[PBE] Ti2TaAlC2 [P6_3/mmc], Mg_Ti, 25% Mg: mean density of states in a window of roughly ±0.4 eV centred on EF = 0.425 states/eV per atom
[RPBE] B2 IrAl (remark: doubtful): mean density of states in a window of roughly ±0.4 eV centred on EF = 0.256 states/eV per atom
[r2SCAN] Mg4GaBi [R-3m], Ag_Mg (10-fold site), 1 in 16: mean density of states in a window of roughly ±0.4 eV centred on EF = 0.134 states/eV per atom
[PW91] Sr3Ca3Au2Hg2 [Amm2]: mean density of states in a window of roughly ±0.4 eV centred on EF = 0.675 states/eV per atom